Crystal, Symmetry, Method, Bulk modulus K [GPa]
orthorhombic TaVWSi₆, "Fmm2, orthorhombic", PET-OMAD-S (machine-learned potential), 187
Y6Al2N, Fm-3m, GGA-PBEsol, 66
monoclinic MgBeHg₄S₆, "Cm, monoclinic", PET-OMat-S (machine-learned potential), 56
cubic CoPt₇, "Fm3̄m, cubic", GGA-PBEsol, 278
monoclinic Al₅GaSe₆, "Cm, monoclinic", PET-OMAD-S+D3(BJ) (machine-learned potential), 39
MgPd4Zn3, P4/mmm, HSE12, 133
monoclinic Rh₇Pt₅, "C2/m, monoclinic", PET-MAD-S 1.6 (machine-learned potential), 244
trigonal ZrNbCN, "P3m1, trigonal", PET-OMat-S (machine-learned potential), 245
monoclinic Pb₃Sn₂S₂Te₃, "Cm, monoclinic", PET-OMAD-S (machine-learned potential), 47
tetragonal MgCdSe₂, "I4̄2d, tetragonal", r2SCAN meta-GGA, 50
monoclinic Mg₄Se₂I₃Br, "Cm, monoclinic", PET-OMAD-S+D3(BJ) (machine-learned potential), 31
Al6S2OSe6, Imm2, MACE-MPA-0 (machine-learned potential), 32